Compound	Symmetry	System	Method	off-diagonal fraction κ_OD/κ_L at 300 K (phonon Boltzmann transport, MLFF) [%]	4ph share of the total scattering rate of heat-carrying phonons at 300 K (phonon BTE with an ML potential) [%]	Phonon mean free path at which the normalized cumulative κ_L reaches 0.5 (BTE with an MLFF, T = 300 K) [nm]	aa component of the lattice thermal conductivity tensor at 300 K (phonon Boltzmann equation, ML interatomic potential) [W m-1 K-1]	MLIP-based phonon thermal conductivity in the b direction at 300 K from Boltzmann transport theory [W m-1 K-1]	κ_ph ∥ c (300 K, BTE, ML potential) [W m-1 K-1]
YIrTeO6	P312	temperature: 300	Boltzmann equation in PET-MAD, on a structure that the potential relaxed and DFT didn't	1.63	3.6	40.9	10.84	10.84	6.93
MgAl2SiN4	Cmc21	temperature: 300	Boltzmann equation in PET-MAD, on a structure that the potential relaxed and DFT didn't	0.59	1.6	260.4	95.34	103.76	116.32
AgGaTeS	Pna21	temperature: 300	Boltzmann equation in PET-MAD, on a structure that the potential relaxed and DFT didn't	11.67	19.1	53.9	0.84	0.72	1.02
InSiSb	Imm2	temperature: 300	Boltzmann equation in PET-MAD, on a structure that the potential relaxed and DFT didn't	0.34	17.5	150.0	16.07	10.24	12.09
Rb2Pd3Te4	Fmmm	temperature: 300	Boltzmann equation in PET-MAD, on a structure that the potential relaxed and DFT didn't	16.00	18.0	7.6	0.54	0.51	0.20
KInBi3P	Pnma	temperature: 300	Boltzmann equation in PET-MAD, on a structure that the potential relaxed and DFT didn't	4.98	11.7	15.7	0.61	2.12	0.55
Sc6WO12	R-3	temperature: 300	Boltzmann equation in PET-MAD, on a structure that the potential relaxed and DFT didn't	9.93	2.8	31.0	7.75	7.75	6.59
Rb3TlRe4Se10	R3	temperature: 300	Boltzmann equation in PET-MAD, on a structure that the potential relaxed and DFT didn't	57.00	10.0	19.4	0.23	0.23	0.23